Simulation summary

compound & symmetry & theory & remark & result \\
\hline
RhMn4Ta & F-43m & r²SCAN & - & Θ_CW -2060 K \\
Ir2PdF9 & P321 & r²SCAN & - & Θ_CW 48 K; magnon stiffness 71 meV Å²; exchange stiffness constant 0.53 pJ/m \\
CrScSr2AsO3 & P4/nmm & r²SCAN & With all its spins parallel, the crystal lies 198 meV per spin above this order in r2SCAN, which is far more than in the model. So its spins don't follow the model, and none of these values can be relied on & Θ_CW 473 K \\
CuCo6La12 & Im-3 & r²SCAN & - & Θ_CW 140 K \\
zinc-blende cobalt mononitride & - & r²SCAN & The state that began with all its spins parallel has moments of quite other sizes, and lies 37 meV per spin above this order in r2SCAN, which is far less than in the model. So its spins don't follow the model, and none of these values can be relied on & Θ_CW -354 K \\
RuBrCl2 & Ama2 & r²SCAN & - & Θ_CW 26 K \\
ScMgTi & P4/nmm & r²SCAN & The state that began with all its spins parallel has moments of quite other sizes, and lies 52 meV per spin above this order in r2SCAN, which is far less than in the model. So its spins don't follow the model, and none of these values can be relied on & Θ_CW -453 K \\
V6NiAu & Pm-3 & r²SCAN & The state that began with all its spins parallel has moments of quite other sizes, and lies 15 meV per spin above this order in r2SCAN, which is far less than in the model. So its spins don't follow the model, and none of these values can be relied on & Θ_CW 46 K \\
YCoP & I41md & r²SCAN & - & Θ_CW 69 K \\
Ti2Cr3Fe & R-3m & r²SCAN & - & Θ_CW 73 K \\
EuHI & P4/nmm & r2SCAN+U & - & Θ_CW -6.0 K \\
NiMnZr4 & I422 & r²SCAN & - & Θ_CW 40 K \\
CaCrTeO6 & P-31c & r²SCAN & - & Θ_CW 5.5 K \\
WV2S6 & C2/m & r²SCAN & - & Θ_CW 6.8 K; lowest spin-wave speed c_min 10 km s⁻¹ \\
Ir2CrTa & P4/mmm & r²SCAN & - & Θ_CW -203 K; lowest spin-wave speed c_min 31 km s⁻¹ \\
Ag3OF2 & C2/m & r²SCAN & - & Θ_CW 69 K \\